Simulation summary

* Sn_Al substitutional defect at the Σ5 (310)[001] symmetric tilt GB in CuAl2 (θ), replacing aluminum 1.6 Å from the grain-boundary plane, one solute atom for every 0.91 nm²: r2SCAN meta-GGA (remark: not checked against measurements) segregation energy relative to a substitutional site in bulk CuAl2 (negative = favorable segregation) -0.08 eV